First-principles data

[DFT (r2SCAN)] ScRhIrSi2 (I-4m2): plasma frequency ωp = 4.47 eV, rms band velocity at the Fermi level = 5.38 ×10⁵ m/s, ρ0 × λ = 14.9 ×10⁻¹⁶ Ω m², lowest Drude plasma frequency = 3.89 eV, ωp,max = 5.45 eV, figure of merit ρλ along the optimal transport axis = 10.7 ×10⁻¹⁶ Ω m²
[r2SCAN+rVV10] lutetium oxychloride (R-3m, No. 166): me* in the ab plane = 0.92 m_e, electron effective mass me* along the c direction = 44 m_e
[hybrid DFT (HSE06)] Ba4Sn3VO12 (I4/mmm, No. 139): maximum absolute site-projected moment within V spheres = 0.81 μB
[r2SCAN+SOC] ordered Mg0.5Cd0.5Se (P-4m2, No. 115): valence-band split-off energy = 0.36 eV, magnitude of the valence-band spin splitting = 0.00 meV, conduction-band spin splitting Δc = 0.00 meV